## a shorted capacitor of polar (Pca21) Hf0.5Zr0.5O2 (001) between Ti-ended TiN(111) electrodes, 8 cation planes thick, ordered alloy, rock-salt TiN strained to fit the film, abrupt single-domain model, polarization counted from cubic fluorite, with Sc in place of all the outermost cations and 1/2 O removed for each outermost cation at its top interface, polarized toward the top interface
PBEsol on r2SCAN+rVV10 geometries results
remark: not checked against measurements; a band edge may be pinned at the Fermi level; the film became distorted at an interface
out-of-plane electric field Ez inside the film (negative if antiparallel to P): -2.1 MV/cm

## short-circuited capacitor of tetragonal P4mm PbZr0.5Ti0.5O3(001) with TiC(001) electrodes, 17 cation planes thick, ending in (Zr,Ti)O2, ordered alloy, rock-salt TiC strained to fit the film, abrupt single-domain model
TASK on r2SCAN+rVV10 geometries results
remark: not checked against measurements; the electrode is strained by up to 7.7%; carriers spilled into the film in r2SCAN+rVV10, so barriers and fields reflect a pinned band edge, not the interface
out-of-plane electric field Ez inside the film (negative if antiparallel to P): -4.5 MV/cm

## a shorted capacitor of polar (Pca21) HfO2 (001) between Mo(110) electrodes, 8 cation planes thick, bcc Mo strained to fit the film, abrupt single-domain model, polarization counted from cubic fluorite, with 1/2 O removed for each outermost cation at its top interface, polarized toward the top interface
RPBE on r2SCAN+rVV10 geometries results
remark: not checked against measurements
out-of-plane electric field Ez inside the film (negative if antiparallel to P): -4.0 MV/cm

## short-circuit capacitor model of (001) HfO2 in the monoclinic P21/c structure, contacted on both sides by TaN(111) with Ta termination, 8 cation planes thick, clamped to the polar phase's lattice, twofold axis a along the polar phase's long axis, rock-salt TaN strained to fit the film, abrupt single-domain model
PBEsol on r2SCAN+rVV10 geometries results
remark: not checked against measurements
strength of the electric field in the film perpendicular to its plane: 0.0 MV/cm

## a shorted capacitor of polar (Pca21) Hf0.5Zr0.5O2 (001) between W(110) electrodes, 8 cation planes thick, ordered alloy, bcc W strained to fit the film, abrupt single-domain model, polarization counted from cubic fluorite, with Sc in place of all the outermost cations and 1/2 O removed for each outermost cation at its top interface, polarized away from the top interface
LDA on r2SCAN+rVV10 geometries results
remark: not checked against measurements
out-of-plane electric field Ez inside the film (negative if antiparallel to P): -1.9 MV/cm

## short-circuited Pd(001)/PbZr0.5Ti0.5O3(001)/Pd(001) capacitor with a tetragonal P4mm film, 17-cation-plane film ending in (Zr,Ti)O2, chemically ordered alloy, fcc Pd lattice-matched to the film, atomically abrupt single-domain model
LDA on r2SCAN+rVV10 geometries results
remark: not checked against measurements; sensitive to spin
out-of-plane electric field Ez inside the film (negative if antiparallel to P): -3.2 MV/cm

## orthorhombic (Pca2_1) ZrO2(001) ferroelectric capacitor with Ti-terminated TiN(111) electrodes at zero bias, 8 cation planes thick, rock-salt TiN strained to fit the film, abrupt single-domain model, polarization counted from cubic fluorite, with 1/2 O removed for each outermost cation at its top interface, polarized toward the top interface
PBEsol on r2SCAN+rVV10 geometries results
remark: not checked against measurements; a band edge is near the Fermi level in r2SCAN+rVV10, so carriers may spill into the film
out-of-plane electric field Ez inside the film (negative if antiparallel to P): -2.8 MV/cm

## short-circuited Ru(0001)/Pca2_1-Hf0.5Zr0.5O2(111)/Ru(0001) heterostructure, 6 cation planes thick, ordered alloy, hcp Ru strained to fit the film, abrupt single-domain model, polarization counted from cubic fluorite, with Zr in place of all the outermost cations at its top interface, polarized toward the top interface
PBEsol on r2SCAN+rVV10 geometries results
remark: not checked against measurements
out-of-plane electric field Ez inside the film (negative if antiparallel to P): 1.7 MV/cm

## a shorted capacitor of tetragonal (P4mm) PbTiO3 (001) between Au(001) electrodes, 17 cation planes thick, ending in PbO, fcc Au strained to fit the film, abrupt single-domain model
PBEsol on r2SCAN+rVV10 geometries results
remark: not checked against measurements; the electrode is strained by up to 5.7%
out-of-plane electric field Ez inside the film (negative if antiparallel to P): -3.1 MV/cm

## ferroelectric orthorhombic (Pca2_1) Hf0.5Zr0.5O2(111) sandwiched between short-circuited Pt(111) electrodes, 6 cation planes thick, ordered alloy, fcc Pt strained to fit the film, abrupt single-domain model, polarization counted from cubic fluorite, with Y in place of all the outermost cations and 1/2 O removed for each outermost cation at its top interface, polarized toward the top interface
PBEsol on r2SCAN+rVV10 geometries results
remark: not checked against measurements; an electrode reconstructed
out-of-plane electric field Ez inside the film (negative if antiparallel to P): 2.2 MV/cm

## short-circuited Al(001)/PbTiO3(001)/Al(001) capacitor with a tetragonal P4mm film, 16 cation-plane slab terminated by TiO2 at the bottom and PbO at the top, Al electrodes (fcc) strained in-plane to the film, abrupt interfaces, single domain, P down (toward the bottom interface)
RPBE on r2SCAN+rVV10 geometries results
remark: not checked against measurements; an electrode reconstructed; sensitive to the k-mesh; carriers spilled into the film in r2SCAN+rVV10, so barriers and fields reflect a pinned band edge, not the interface
out-of-plane electric field Ez inside the film (negative if antiparallel to P): -2.5 MV/cm

## a shorted capacitor of tetragonal (P4mm) PbTiO3 (001) between VN(001) electrodes, 16 cation planes thick, ending in TiO2 below and PbO above, rock-salt VN strained to fit the film, abrupt single-domain model, polarized toward the top interface
RPBE on r2SCAN+rVV10 geometries results
remark: not checked against measurements; the electrode is strained by up to 5.3%; sensitive to spin; carriers spilled into the film in r2SCAN+rVV10, so barriers and fields reflect a pinned band edge, not the interface
out-of-plane electric field Ez inside the film (negative if antiparallel to P): -0.5 MV/cm

## a shorted capacitor of wurtzite Al0.67Sc0.33N (0001) between Pt(111) electrodes, 8 cation planes thick, ordered alloy with zigzag chains of the rarer cation, fcc Pt strained to fit the film, abrupt single-domain model, with Ti in place of the metal of the electrode's first plane at its top interface, polarized toward the top interface
PBEsol on r2SCAN+rVV10 geometries results
remark: not checked against measurements; an electrode reconstructed
out-of-plane electric field Ez inside the film (negative if antiparallel to P): -4.6 MV/cm

## orthorhombic (Pca2_1) Hf0.5Zr0.5O2(001) ferroelectric capacitor with O-terminated RuO2(100) electrodes at zero bias, 8 cation planes thick, ordered alloy, rutile RuO2 strained to fit the film, abrupt single-domain model, polarization counted from cubic fluorite, with 1/2 O removed and 1/2 N added for each outermost cation at its top interface, polarized toward the top interface
r2SCAN+rVV10 results
remark: not checked against measurements; an electrode reconstructed; the film became distorted at an interface
out-of-plane electric field Ez inside the film (negative if antiparallel to P): -10.6 MV/cm

## short-circuited capacitor of tetragonal P4mm PbZr0.5Ti0.5O3(001) with O-terminated IrO2(101) electrodes, 11 cation planes thick, ending in (Zr,Ti)O2, ordered alloy, rutile IrO2 strained to fit the film, abrupt single-domain model
PBEsol on r2SCAN+rVV10 geometries results
remark: not checked against measurements; the electrode is strained by up to 5.9%; an electrode reconstructed
out-of-plane electric field Ez inside the film (negative if antiparallel to P): -5.0 MV/cm

## shorted MIM capacitor with a wurtzite Al0.67Sc0.33N(0001) dielectric and Ni(111) electrodes, 8-cation-layer monodomain film, zigzag-chain ordering of the minority cation, abrupt interfaces, face-centered cubic nickel strained to match
RPBE on r2SCAN+rVV10 geometries results
remark: not checked against measurements
out-of-plane electric field Ez inside the film (negative if antiparallel to P): 0.6 MV/cm